Crystal, Case, Method, Remark, Result
clean ruthenium (0001) surface, "reaction Ru(tmm)(CO)3 → Ru(tmm)(CO)2* + CO* (Ru(tmm)(CO)3 = tricarbonyl(trimethylenemethane)ruthenium) at a full inhibitor layer of methanesulfonic acid (bound by MeSO3H → CH3SO3* + ½ H2; 5.7 per nm²), 1.57 nm² cell", rev-vdW-DF2//r2SCAN+rVV10, "not checked against measurements; a structure isn't fully relaxed; an inhibitor lifts off the surface, over an unknown barrier; from a constrained structure, not a true saddle; includes a rearrangement of the surface; the inhibitors move aside, over an unknown barrier", "ΔE_TS (vs. separated reactants) 4.42 eV; E_TS − E_IS, with the adsorbed state as initial state (IS) 4.75 eV; inhibitor-induced shift in transition-state energy (inhibited minus uninhibited surface, each at its best site) 7.76 eV"
methylated silica glass (SiCOH) with three Si atoms per methyl group (simulation cell Si₃₀C₁₀O₅₅H₃₀), "reaction Si-CH3 + NH3 → Si-NH2 + CH4 of one molecule with one Si-CH3 bond, mean over 3 typical bonds", rev-vdW-DF2 on r2SCAN+rVV10 geometries, "barely checked against measurements; the glass is a bond-switching model; probably about 0.2 eV too low, to judge by coupled cluster on molecules", transition-state energy relative to the gas-phase molecule and pristine glass 2.04 eV; activation energy relative to the molecule's lowest-energy state next to the bond 2.35 eV
a-Al₂O₃ (F coverage: 7.2 nm⁻²), "reaction MoO2Cl2 → MoO2Cl* + Cl* at a full inhibitor layer of aniline (bound by aniline → aniline*; 0.9 per nm²), 1.11 nm² cell", r2SCAN+rVV10, "not checked against measurements; from a constrained structure, not a true saddle; one patch of a glass that a learned potential made; the constraint may raise the top; the slab has a lower form", "ΔE_TS (vs. separated reactants) -0.43 eV; E_TS − E_IS, with the adsorbed state as initial state (IS) 0.59 eV"
a-WO₃ surface (4.1 OH nm⁻²) representing the native oxide of tungsten, "reaction [C2H5O]* + MoO2Cl2 → Cl* + [C2H5O]MoO2Cl at a full inhibitor layer of ethanol (bound by EtOH + OH* → C2H5O* + H2O; 3.4 per nm²), less one molecule per cell,, 1.46 nm² cell", rev-vdW-DF2//r2SCAN+rVV10, "not checked against measurements; from a constrained structure, not a true saddle; one patch of a glass that a learned potential made; the true top may be higher", "ΔE_TS (vs. separated reactants) 0.49 eV; E_TS − E_IS, with the adsorbed state as initial state (IS) 1.05 eV"
a-SiC:H with 42 at.% H (modeled as Si₄₀C₄₄H₆₀), "reaction Si-CH3 + H2O → Si-OH + CH4 of one molecule with one Si-CH3 bond, at one 1.85 Å bond picked for a low transition state, with the attacked Si bonded to 4 C, and the leaving C to 3 H and 1 Si at angles of 105°, 111° and 116° to the bond", r2SCAN on r2SCAN+rVV10 geometries, "barely checked against measurements; the glass is a bond-switching model; probably about 0.2 eV too low, to judge by coupled cluster on molecules", transition-state energy relative to the gas-phase molecule and pristine glass 1.84 eV; activation energy relative to the molecule's lowest-energy state next to the bond 2.14 eV
amorphous TiO2 with 4.1 OH per nm², "reaction [C5H5N]H* + HfCl4 → [C5H5N]HfCl3* + HCl at a full inhibitor layer of pyridine (bound by pyridine + H* → C5H6N*; 1.4 per nm²), 1.46 nm² cell", ωB97M-V//r2SCAN+rVV10, not checked against measurements; a lower path may exist; an unconfirmed saddle; one patch of a glass that a learned potential made; the reference layer relaxed to a lower form, "ΔE_TS (vs. separated reactants) -0.11 eV; E_TS − E_IS, with the adsorbed state as initial state (IS) 1.73 eV"
clean tungsten (110) surface, "reaction HfI4 → HfI3* + I* at a full inhibitor layer of aniline (bound by aniline → C6H6N* + ½ H2; 2.0 per nm²), less one molecule per cell,, 1.48 nm² cell", r2SCAN+rVV10, "not checked against measurements; from a constrained structure, not a true saddle", "ΔE_TS (vs. separated reactants) -4.75 eV; inhibitor-induced shift in transition-state energy (inhibited minus uninhibited surface, each at its best site) 0.45 eV"
"hydroxylated ZrO₂(1̄11) in the monoclinic phase, with 4.5 bridging OH/nm²", "reaction [C4H9O]* + Ru(tmm)(CO)3 → [C4H9O]Ru(tmm)(CO)2* + CO (Ru(tmm)(CO)3 = tricarbonyl(trimethylenemethane)ruthenium) at a full inhibitor layer of butanal (bound by butanal + H* → C4H9O*; 3.0 per nm²), 1.33 nm² cell", HSE06-D3(BJ)//r2SCAN+rVV10, not checked against measurements; an unconfirmed saddle, "ΔE_TS (vs. separated reactants) 1.57 eV; E_TS − E_IS, with the adsorbed state as initial state (IS) 2.20 eV"
a-HfO₂ with a surface OH coverage of 6.7 per nm², "reaction Hf(NMe2)4 → HfC8H24N4(H)* (in which the surface's O-H bond parts, with what it took from the surface in brackets; Hf(NMe2)4 = tetrakis(dimethylamido)hafnium) at a full inhibitor layer of methoxytrimethylsilane (bound by SiMe3(OMe) + H* → SiC3H9* + CH4O; 2.5 per nm²), 1.19 nm² cell", ωB97M-V//r2SCAN+rVV10, not checked against measurements; an unconfirmed saddle; one patch of a glass that a learned potential made, "ΔE_TS (vs. separated reactants) -0.62 eV; E_TS − E_IS, with the adsorbed state as initial state (IS) 0.43 eV; inhibitor-induced shift in transition-state energy (inhibited minus uninhibited surface, each at its best site) 2.02 eV"
amorphous MoO3 with 4.1 OH per nm² (a model of molybdenum's native oxide), "reaction O-H* + Hf(MeCp)2Me(OMe) → O-Hf(MeCp)2(OMe)* + CH4 (Hf(MeCp)2Me(OMe) = methoxo(methyl)bis(methylcyclopentadienyl)hafnium), 1.46 nm² cell", rev-vdW-DF2//r2SCAN+rVV10, "r2SCAN+rVV10 missed its lab check on barriers; from a constrained structure, not a true saddle; one patch of a glass that a learned potential made", ΔE_TS (vs. separated reactants) -0.22 eV
amorphous Ta2O5 with 4.7 OH per nm², "reaction O-H* + Ru(EtCp)2 → O-Ru(EtCp)* + EtCpH (Ru(EtCp)2 = bis(ethylcyclopentadienyl)ruthenium) at a full inhibitor layer of butanethiol (bound by BuSH + OH* → C4H9S* + H2O; 3.1 per nm²), 1.27 nm² cell", rev-vdW-DF2//r2SCAN+rVV10, "not checked against measurements; from a constrained structure, not a true saddle; one patch of a glass that a learned potential made; the slab has a lower form", "ΔE_TS (vs. separated reactants) 0.70 eV; E_TS − E_IS, with the adsorbed state as initial state (IS) 1.41 eV; inhibitor-induced shift in transition-state energy (inhibited minus uninhibited surface, each at its best site) 0.42 eV"
"OH-terminated wz-CoO(0001), 5.7 bridge-bonded OH per nm², a model for cobalt's native oxide", "reaction O-H* + Ru(EtCp)2 → O-Ru(EtCp)* + EtCpH (Ru(EtCp)2 = bis(ethylcyclopentadienyl)ruthenium) at a full inhibitor layer of aniline (bound by aniline + OH* → C6H6N* + H2O; 3.6 per nm²), 1.40 nm² cell", rev-vdW-DF2//r2SCAN+rVV10, not checked against measurements; a higher saddle may lie on the way; an unconfirmed saddle; other bonds change too; this method nearly closes the oxide's gap, "ΔE_TS (vs. separated reactants) 2.49 eV; E_TS − E_IS, with the adsorbed state as initial state (IS) 3.10 eV; inhibitor-induced shift in transition-state energy (inhibited minus uninhibited surface, each at its best site) 1.45 eV"
bare Cu(111), "reaction AlMe3 → AlMe2* + Me* (AlMe3 = trimethylaluminium) at a full inhibitor layer of butanethiol (bound by BuSH → C4H9S* + ½ H2; 6.1 per nm²), less one molecule per cell,, 1.48 nm² cell", r2SCAN+rVV10, "not checked against measurements; from a constrained structure, not a true saddle; the top may be a constrained point on the way into the layer", "ΔE_TS (vs. separated reactants) -0.15 eV; E_TS − E_IS, with the adsorbed state as initial state (IS) 0.40 eV; inhibitor-induced shift in transition-state energy (inhibited minus uninhibited surface, each at its best site) 0.77 eV"
amorphous Si₃N₄ with 4.3×10¹⁴ cm⁻² NH₂ and 4.3×10¹⁴ cm⁻² NH, "reaction N-H* + TaCl5 → N-TaCl4* + HCl, 1.16 nm² cell", optB88-vdW//r2SCAN+rVV10, r2SCAN+rVV10 missed its lab check on barriers; its edge-sharing tetrahedra may be unusually reactive; one patch of a glass that a learned potential made; the slab has a lower form, ΔE_TS (vs. separated reactants) -1.03 eV
hydrogenated amorphous silicon carbonitride (SiCN:H) with 39% H (modelled as Si36N22C28H54), "reaction Si-CH3 + H2 → Si-H + CH4 of one molecule with one Si-CH3 bond, at one 1.87 Å bond picked as typical, with the attacked Si bonded to 1 H and 3 C, and the leaving C to 3 H and 1 Si at angles of 105°, 113° and 114° to the bond", r2SCAN+rVV10, "barely checked against measurements; the glass is a bond-switching model; other bonds change too; probably about 0.2 eV too low, to judge by coupled cluster on molecules", transition-state energy relative to the gas-phase molecule and pristine glass 2.70 eV; activation energy relative to the molecule's lowest-energy state next to the bond 2.83 eV
clean cobalt (0001) surface, "reaction MoO2Cl2 → MoO2Cl* + Cl* at a full inhibitor layer of acetylacetone (enol) (bound by Hacac → C5H7O2* + ½ H2; 2.7 per nm²), 1.47 nm² cell", optB88-vdW//r2SCAN+rVV10, not checked against measurements; the top may be a constrained point on the way into the layer, ΔE_TS (vs. separated reactants) -0.14 eV